First-principles data

orthorhombic In4CSeS (space group Imma) was studied in PET-MAD-S 1.6 (machine-learned potential) (remark: without LO-TO splitting), where its highest Γ-point phonon frequency equals 513 cm⁻¹.
orthorhombic bismuth diselenide (space group Ibam) was studied in DFT (r2SCAN), where its atomic volume equals 28.2 Å³/atom.
cubic In4Sn4Bi3Sb (space group P-43m) (at 1.5 GPa) was studied in MS-B86bl, where its calculated Eg equals 0.00 eV.
trigonal Pb3Nb2HfO9 (space group P-3m1) was studied in DFT (PBEsol) (remark: without LO-TO splitting), where its highest Γ-point phonon frequency equals 740 cm⁻¹.
Within r2SCAN+D3(BJ), orthorhombic carbon dioxide (space group Pnma) (at 1 GPa) is found to have an electron effective mass m* of 0.82 m₀.
tetragonal Ti5Se4 (space group I4/m) was studied in DFT (PBEsol), where its atomic volume equals 17.5 Å³/atom.
rhombohedral BaBi2Sc2O7 (space group R32) was studied in DFT (r2SCAN), where its formation energy per atom equals -2.53 eV/atom.
Fe4Co3PtB4 (space group Amm2) was studied in DFT (r2SCAN), where its density of states within about 0.4 eV of the Fermi energy equals 0.511 states/eV per atom, its spin polarisation of the electronic states near the Fermi level equals -50.84 % and its maximum local spin moment equals 2.610 μB.
delafossite PdCoO2 (space group R-3m) (-2% uniaxial strain along [0001]) was studied in OFR2, where its density of states within about 0.2 eV of the Fermi energy equals 0.133 states/eV per atom.
Experimentally, unstrained TiCr2 (hexagonal, high-temperature form, P63/mmc) has a = 4.9, c = 7.927 Å. C14 TiCr2 (space group P63/mmc) (-3% biaxial strain in the (0001) plane) was studied in DFT (r2SCAN), where its unit cell dimension a equals 4.709 angstrom, its lattice constant c equals 8.054 angstrom, its theoretical density equals 6.520 g/cm^3, its mean nearest-neighbour distance equals 2.481 angstrom, its shortest Ti–neighbor distance in the first coordination shell equals 2.763 angstrom and its largest Ti–ligand distance in the first coordination shell equals 3.046 angstrom.
Within DFT (r2SCAN), tetragonal Sn3Si (space group I-42d) is found to have a theoretical density of 6.468 g/cm^3, a mean nearest-neighbour distance of 2.839 angstrom, a unit cell dimension a of 7.961 angstrom, a lattice constant c of 6.225 angstrom and an avg. NN distance at the Si site (6 neighbors) of 2.872 angstrom.
Hf2Ir2Co2InZn (space group P-4m2) was studied in PBEsol+DMFT, where its largest long-lived d-shell local moment in the paramagnetic state equals 0.624 μB, its max. d-shell μ_inst equals 1.492 μB and its QP mass enhancement equals 2.216.
monoclinic YSO (space group Cm) (Cm order with 82% unlike pairs) was studied in BLYP, where its atomic volume equals 19.5 Å³/atom.
When unstrained BeTe (F-43m) is measured, the smallest direct gap is 4.1 eV (298 K). Within GAM, cubic beryllium telluride (space group F-43m) (+2.4% uniaxial strain along [110]) is found to have a calculated smallest direct gap of 3.012 eV.
orthorhombic Sc8AlInBi2N4 (space group Imm2) was studied in DFT (PBEsol), where its atomic volume equals 16.8 Å³/atom.
trigonal Ru3RhCo6 (space group P3m1) (+3% uniaxial strain along [1-100]) was studied in HSEsol, where its calculated Eg equals 0.00 eV.